[RPBE] Sc at the Σ7 (21-30)[0001] symmetric tilt grain boundary in hcp Ru, 1.64 solute atoms per nm² (remark: the same calculation in r2SCAN missed its lab check): segregation energy at the most favorable segregation site, referenced to the lowest-energy bulk Ru site (negative means segregation is favorable) = -1.97 eV